First-principles data

cesium hexachloroantimonate(V) (CsSbCl₆) (space group R-3) by DFT-r2SCAN -> mean atomic volume 30.8 Å³ per atom
Pa₂GeAs₂ (space group P4/nmm) by DFT-r2SCAN -> calculated E_gap 0.00 eV
CeCuGa (space group Pnma) by DFT-r2SCAN -> density ρ 7.58 g/cc, energy relative to the most stable decomposition products -32 meV atom⁻¹, cohesive energy (E_coh) 4.04 eV per atom, Fermi-level density of states 1.04 per eV per atom
CsAg3S2 (space group P-3m1) by HSEsol -> calculated direct band gap 3.15 eV, density ρ 4.64 g/cc, energy relative to the most stable decomposition products -30 meV atom⁻¹
MnV2O7 (space group P63/m) by r2SCAN+U -> constant-volume thermal pressure coefficient γ_V (r2SCAN+U, 300 K) 0.42 MPa/K
Li₆AsSeI (space group P6₃mc) by DFT-r2SCAN -> magnetic moment 0.00 μB/atom
Au₂IBr (space group C2/m) by r2SCAN+rVV10 -> ΔH_f -0.05 eV per atom
MnV₄N₅ (space group R3m) by DFT-r2SCAN -> ΔH_f -1.16 eV per atom
CaFe2SiO6 (space group Cc) by r2SCAN+U -> calculated direct band gap 2.72 eV
CoBeB₂ (space group Pmc2₁) by DFT-r2SCAN -> density ρ 5.07 g/cc, cohesive energy (E_coh) 5.32 eV per atom, Fermi-level density of states 0.40 per eV per atom
KAuS₂ (space group Pmmm) by DFT-PBEsol -> ΔH_f -0.57 eV per atom
titanium(III) chloride (TiCl₃) (space group P6₃22) by DFT-PBE -> calculated E_gap 0.00 eV